DFT results

Ga2AlN3 (P3m1), +2.4% biaxial strain in the (10-10) plane, other dimensions held; DFT (PBE); energy relative to the unstrained cell: 16.58 meV/atom; mean in-plane stress, positive in tension: 9.401 GPa
PtNiSi2 (P21), +1% biaxial strain in the (001) plane; CHGNet 0.3.0 (machine-learned potential); energy relative to the unstrained cell: 0.786 meV/atom; mean in-plane stress, positive in tension: 0.866 GPa